{"formula": "bare alpha-Al2O3(0001)", "case": "reaction Al(OCH3)2* + CH3OH(g) → Al(OCH3)3* + H* (on O) at a top Al atom (originally bonded to 3 O), surface unit cell of 1.37 nm²", "xc": "HSE06-D3(BJ)//r2SCAN+rVV10", "remark": "not checked against measurements", "reaction energy of the ligand uptake step [eV]": -2.35}
{"formula": "amorphous HfO2 with 6.7 F/nm²", "case": "reaction Hf(NMe2)* + F* + Ga(NMe2)3(g) → Hf(NMe2)2* + GaF(NMe2)2(g) at a top Hf atom (originally bonded to 5 F and 1 O), surface unit cell of 1.19 nm²", "xc": "RPBE//r2SCAN+rVV10", "remark": "not checked against measurements; one patch of a glass that a learned potential made; the surface is metastable, as it has a lower form", "reaction energy of the ligand uptake step [eV]": 0.29}